r2SCAN meta-GGA gives trigonal Li₃YN₂ (P3̄m1, trigonal) a hole effective mass in the heaviest direction of 2.44 m_e, a splitting between the top two valence bands at the VBM of 0.09 eV, a minimum energy separation to the next conduction band for states near the CBM of 3.69 eV, a closest approach in energy of the top valence band to the next lower band around the VBM of 0.00 eV, an energy separation between the CBM and the opposite-spin conduction band edge of 0.00 eV and a splitting between the spin-up and spin-down valence band maxima of 0.00 eV. r2SCAN+rVV10, from the Fermi surface predicts that orthorhombic PtTaTe₅ (Cmcm, orthorhombic) has a mean intraband plasma frequency of 3.06 eV. r2SCAN meta-GGA predicts that KBaSb (F-43m) has a ρ_calc of 3.53 g/cm3, an energy relative to the most stable decomposition products of 40 meV atom⁻¹ and an E_coh per atom of 2.79 eV/atom. r2SCAN meta-GGA gives K2PdTe2 (Immm) an ε∞ of 7.05. r2SCAN+D4, averaged at 300 K predicts that trigonal GaSeI (P3m1, trigonal) has an average effective mass of holes of 1.47 m_e. r2SCAN meta-GGA gives Hg6Si2O7 (C2/m) an electron DOS mass of 1.33 m_e, a m*e along the lightest axis of 0.67 m_e, an electron effective mass in the heaviest direction of 1.70 m_e, a splitting between the lowest and next conduction bands at the conduction band minimum of 1.00 eV, a valence-band DOS effective mass of 2.66 m_e and a smallest principal effective mass of holes of 0.40 m_e. r2SCAN meta-GGA predicts that cubic CuBe₂Al (Fm3̄m, cubic) has a net magnetic moment μ of 0.00 Bohr magnetons per atom. DFT (PBEsol) predicts that tetragonal RbNaMgTiO₄ (I4̄, tetragonal) has an enthalpy of formation of -2.47 eV/atom. r2SCAN+rVV10 predicts that orthorhombic SrNiP₂ (Cmcm, orthorhombic) has a calculated band-gap energy of 0.00 eV. HSE06 hybrid DFT predicts that rhombohedral NiGeS (R3, rhombohedral) has a calculated minimum direct band gap of 0.75 eV. rev-vdW-DF2 gives tetragonal lead diiodide (PbI₂) (P4₂/nmc, tetragonal) a net magnetic moment μ of 0.00 Bohr magnetons per atom. DFT-LDA predicts that ZrNiAl (P-62m) has a ρ_calc of 6.46 g/cm3 and a DOS at EF of 0.41 per eV per atom. HSE06 hybrid DFT predicts that rhombohedral Bi₂CdSnO₆ (R3, rhombohedral) has a calculated minimum direct band gap of 4.40 eV, a ρ_calc of 8.38 g/cm3 and an energy relative to the most stable decomposition products of 48 meV atom⁻¹. the Wannier-Mott model (on r2SCAN's masses and permittivity) gives tetragonal Cs₂PbI₂Br₂ (I4/mmm, tetragonal) an a_exc (Wannier-Mott) of 14.2 Å and an exciton binding energy Eb (Wannier–Mott model) of 0.135 eV. HSE06 hybrid DFT gives cubic Rb₂AgGaF₆ (Fm3̄m, cubic) an enthalpy of formation of -2.57 eV/atom. PET-MAD, in a cluster expansion on structures that the potential relaxed and DFT didn't predicts that tetragonal BaMg₂Au₂ (I4/mmm, tetragonal) (pair: Au Mg) (remark: or higher) has an order–disorder transition temperature from an MLIP-based cluster expansion of 4000 K and a temperature of complete disorder from a cluster expansion fitted to a machine-learned potential of 4000 K.